Calculated properties

optB88-vdW//rev-vdW-DF2 gives H transfer from adsorbed (CH3)3CNH to the Mo/Si-terminated tetragonal MoSi2(110) surface to give (CH3)3CN* and H* (remark: not checked against measurements) a ΔE_rxn (species adsorbed separately) of -0.67 eV. RPBE//rev-vdW-DF2 predicts that Mo(111): cyclo[C(CCH)CHCH(O)CHCHCH]* → cyclo[C(CC)CHCH(O)CHCHCH]* + H* (remark: not checked against measurements) has a ΔE_rxn (species adsorbed separately) of -0.60 eV. rev-vdW-DF2 gives CH3CH2CH2C* → CH3CH2CHC* + H* on N/Ti-terminated TiN(100) (remark: not checked against measurements) a ΔE_rxn (species adsorbed separately) of 0.53 eV. RPBE//r2SCAN+rVV10 gives the reaction Pb (adatom) + Si (top layer) → Pb (top layer) + Si (adatom) (an adatom's exchange into the top layer) on unpassivated, adsorbate-free Si(001) surface, 2×1 (periodic surface cell, 2.36 nm²) (remark: not checked against measurements) a ΔrE of 0.39 eV. rev-vdW-DF2 predicts that F–H bond cleavage in adsorbed HF, leaving F* and H*, on CoSi2(111) with Si termination (remark: not checked against measurements) has a ΔE_rxn (species adsorbed separately) of -1.21 eV. RPBE//rev-vdW-DF2 predicts that RhCl(PF3)2* + AlH2* -> Rh(PF3)2* + AlH2Cl* on Al/Rh-terminated RhAl (110) (remark: this method puts whole depositions too far uphill) has a ΔE_rxn (species adsorbed separately) of -1.66 eV. r2SCAN+rVV10//rev-vdW-DF2 predicts that the dissociation of adsorbed cyclo[CH(SiCl3)CHCHCHCH] into adsorbed Cp and SiCl3 on the Si-terminated TiSi(210) surface (lattice parameters b < c < a) (remark: not checked against measurements) has a ΔE_rxn (species adsorbed separately) of -1.66 eV. optB88-vdW//rev-vdW-DF2 gives the reaction CH2NC* → CH2* + CN* on Al/Co-terminated CoAl(110) (remark: not checked against measurements) a ΔE_rxn (species adsorbed separately) of -0.32 eV. RPBE//rev-vdW-DF2 gives the elementary step CCHCCHC* + * → CHCCHC* + C* on Rh(111) (remark: not checked against measurements) a ΔE_rxn (species adsorbed separately) of 0.02 eV. rev-vdW-DF2//r2SCAN+rVV10 gives the reaction SiCl2(g) → SiCl2* (addition to dangling bonds; the Si atom bridges the two sites) at two neighbouring atoms of a step's edge (bare Si and bare Si) on 2×1-reconstructed Si(001) with unrebonded SB steps, otherwise H-terminated (periodic surface cell, 4.73 nm²) (remark: not checked against measurements) a reaction energy ΔE, separated reactants → product of -2.29 eV. RPBE//rev-vdW-DF2 predicts that the reaction CH3CH2CH* → CH3CH2C* + H* on Si-terminated TaSi2(10-12) (remark: not checked against measurements) has a ΔE_rxn (species adsorbed separately) of -0.15 eV. RPBE//r2SCAN+rVV10 gives the etch step Cl2(g) → Cl (on 1 O and 2 Sr) + Cl (on 2 Sr) (Cl2 breaking its Cl-Cl bond) on SrTiO3(001) (tetragonal phase, SrO termination, no adsorbates) (1.21 nm^2 surface supercell) (remark: not checked against measurements) a ΔE_rxn (separated reactants → product) of -1.71 eV. HSE06-D3(BJ)//r2SCAN+rVV10 predicts that the reaction Ru(dmbd)(CO)3 → Ru(dmbd)(CO)2* + CO (Ru(dmbd)(CO)3 = tricarbonyl(2,3-dimethylbutadiene)ruthenium) on a-Al2O3 slab with 7.2 surface OH per nm² (simulation cell cross-section 1.11 nm²) (remark: not checked against measurements; one patch of a glass that a learned potential made; the slab has a lower form) has a reaction energy before product desorption, relative to the separated reactants of 0.04 eV, an overall energy change of reaction from isolated reactants to isolated products of 0.23 eV and a desorption energy of the gaseous by-product of 0.19 eV. rev-vdW-DF2 predicts that transfer of one Cl atom from adsorbed cyclo[CH(SiCl2)CHCHCHCH] to the surface, giving cyclo[CH(SiCl)CHCHCHCH]*, on the silicon-terminated (111) facet of NiSi2 (remark: not checked against measurements) has a ΔE_rxn (species adsorbed separately) of 0.15 eV. RPBE//r2SCAN+rVV10 gives the reaction SiCl4 → SiCl3* + Cl* (dissociative adsorption) on adsorbate-free Ru(0001) (periodic surface cell, 1.01 nm²) (remark: not checked against measurements; other bonds change too) a reaction energy ΔE, separated reactants → product of -1.22 eV. r2SCAN+rVV10//rev-vdW-DF2 predicts that the reaction NCHCHN* → CHCHN* + N* on Al/Ni-terminated NiAl(110) (remark: not checked against measurements) has a ΔE_rxn (species adsorbed separately) of 0.30 eV.